We ran MS2 on a two-dimensional structure of Bi5 Sb1 Se1 Te8 (in-plane ε$_{xx}$ = ε$_{yy}$ = -2%) and found that its orientationally averaged effective hole mass (harmonic average) is 0.295 mₑ, its E$_{strain}$ is 6.242 meV per atom and its avg. in-plane σ$_{2D}$ (tension > 0) is -1.601 N/m.
We ran GGA-PBE on Al1 Bi2 O6 Sc1 (R3) (remark: doubtful) and found that its orientationally averaged effective hole mass (harmonic average) is 1.971 mₑ.
We ran GGA-PBEsol on Ga2 In1 P3 (I-4m2) (-3.6% uniaxial deformation along [100]) and found that its orientationally averaged effective hole mass (harmonic average) is 0.190 mₑ, its E$_{strain}$ is 10.95 meV per atom and its σ (uniaxial, tension positive) is -4.547 GPa.
When Al1 Ga1 In4 S3 Se3 (Cm) is calculated with r2SCAN+D3(BJ), the orientationally averaged effective hole mass (harmonic average) is 0.460 mₑ.
We ran GLLB-SC on ordered SnS$_{1.25}$Se$_{0.75}$ (P3m1) and found that its orientationally averaged effective hole mass (harmonic average) is 0.578 mₑ.
When AlInGa2O6 (Cm) is calculated with GGA-PBEsol (remark: doubtful), the orientationally averaged effective hole mass (harmonic average) is 0.754 mₑ.
When Ga1 In2 P3 (I-4m2) (-3% (110) biaxial strain) is calculated with TASK, the orientationally averaged effective hole mass (harmonic average) is 0.237 mₑ.
When Ba1 Ca1 O4 Ti1 (I4mm) is calculated with PBE+U, the orientationally averaged effective hole mass (harmonic average) is 1.390 mₑ.